{"compound": "tr6-calcium disilicide", "system": "Sr-for-Ca substitution, site fraction 1/8", "method": "DFT-PBEsol", "density of states within about 0.4 eV of the Fermi level [states/eV per atom]": 0.185}
{"compound": "NaTl-type LiZn", "space_group": "Fd-3m", "method": "DFT-PBE", "density of states within about 0.4 eV of the Fermi level [states/eV per atom]": 0.323}
{"compound": "HfGa2-type TiAl2", "system": "neutral interstitial C atom, supercell of 24 atoms", "method": "DFT (LDA)", "density of states within about 0.4 eV of the Fermi level [states/eV per atom]": 0.458}
{"compound": "hexagonal WC", "space_group": "P-6m2", "system": "neutral W vacancy, under +0.5% of biaxial strain in the (0001) plane, 36-atom cell", "method": "DFT-PBE", "density of states within about 0.4 eV of the Fermi level [states/eV per atom]": 0.263}
{"compound": "Co3NiFe4", "space_group": "No. 229", "method": "DFT (r2SCAN)", "density of states within about 0.4 eV of the Fermi level [states/eV per atom]": 0.658, "spin polarisation near the Fermi level [%]": -60.52, "largest spin moment on one atom [μB]": 3.112}
{"compound": "NbWSe4", "space_group": "No. 187", "system": "Ga-for-W substitution, site fraction 1/4", "method": "DFT (LDA)", "density of states within about 0.4 eV of the Fermi level [states/eV per atom]": 0.647}
{"compound": "orthorhombic La-123", "system": "S-for-O substitution (site 4 of 4), site fraction 1/14", "method": "PBE+rVV10L", "remark": "doubtful", "density of states within about 0.4 eV of the Fermi level [states/eV per atom]": 0.393}
{"compound": "Ga4N3P", "space_group": "No. 156", "system": "Sn-for-P substitution, site fraction 1/4", "method": "DFT (r2SCAN)", "density of states within about 0.4 eV of the Fermi level [states/eV per atom]": 0.118}
{"compound": "Mo3ReS7Te", "space_group": "No. 156", "method": "DFT (LDA)", "density of states within about 0.4 eV of the Fermi level [states/eV per atom]": 0.173}
{"compound": "Ag", "space_group": "Fm-3m", "system": "Ba substituting for Ag, 12.5% Ba", "method": "DFT-PBEsol", "remark": "doubtful: the average over energy may be far from the value at the Fermi level itself, and can even change the other way", "density of states within about 0.4 eV of the Fermi level [states/eV per atom]": 0.319}
{"compound": "ordered Ta0.5Nb0.5N", "space_group": "No. 25", "system": "C-for-N substitution (next to 4 Nb and 2 Ta), site fraction 1/16", "method": "PW91", "remark": "doubtful: the average over energy may be far from the value at the Fermi level itself, and can even change the other way", "density of states within about 0.4 eV of the Fermi level [states/eV per atom]": 0.172}
{"compound": "ordered In0.75Ga0.25As0.5Sb0.5", "space_group": "No. 6", "system": "Sn-for-Sb substitution (4-fold site), 25% Sn doping", "method": "PBE+D3(BJ)", "density of states within about 0.4 eV of the Fermi level [states/eV per atom]": 0.391}